MgHgZn6SeSTe6 (space group Cm)
functional: HSE06
mean separation ⟨d⟩ between magnesium and its 4 closest neighbors: 2.617 angstrom
mean separation ⟨d⟩ between mercury and its 4 closest neighbors: 2.709 angstrom

Mg3ZnTe4 (space group Cm)
functional: PBEsol
mean separation ⟨d⟩ between magnesium and its 4 closest neighbors: 2.778 angstrom